DFT results

Ba2Pd6InAs (R-3m); DFT (r2SCAN); states at the Fermi level 0.17 per eV per atom
Cr4Rh3Pt (Pmma); DFT (r2SCAN); states at the Fermi level 0.87 per eV per atom
orthorhombic MgAu₂ intermetallic (Cmcm); DFT (r2SCAN); states at the Fermi level 0.25 per eV per atom
tetragonal TmTi₂Ga₄ intermetallic (I4/mmm); DFT (r2SCAN); states at the Fermi level 0.50 per eV per atom